Computed values

1. RbB2PO6 [Pna21]: r2SCAN meta-GGA mean atomic volume 13.3 Å^3/atom